DFT results

BaSrSn2Se6 (space group #38) | LDA | formation energy -1.10 eV/atom
B19 VPt | PBEsol | formation energy -0.58 eV/atom
YZnPO (space group #166) | rMS-RPBEl | formation energy -1.83 eV/atom
CdHg3SSe2Te (space group #8) | LAK (remark: doubtful: it includes the strain energy of another functional's geometry) | formation energy -0.22 eV/atom
ZrRhSi (space group Pnma) | LDA (remark: doubtful: it includes the strain energy of another functional's geometry) | formation energy -1.16 eV/atom
PtAl (space group #129) | PET-OMat-S (machine-learned potential) | formation energy -0.97 eV/atom; vs expt.: PtAl (P213): formation enthalpy -47.95 kcal/mol, or -1.04 eV/atom (298 K)
Pt2GeSi (space group #31) | HSE06 (remark: doubtful: it includes the strain energy of another functional's geometry) | formation energy -0.70 eV/atom
Au5AgGa (space group #123) | r2SCAN+rVV10 (remark: doubtful: it includes the strain energy of another functional's geometry) | formation energy -0.08 eV/atom